adsorbate-free AlAs(110), reaction Si2H6(g) → SiH3* + SiH3* (dissociative adsorption; SiH3 goes to the Al atom and SiH3 to the As atom) at two bonded surface atoms (bare Al and bare As), 1.36 nm² surface cell
functional: r2SCAN+rVV10
new Si-Al bond length in the product: 2.46 Å
new Si-As bond length in the product: 2.34 Å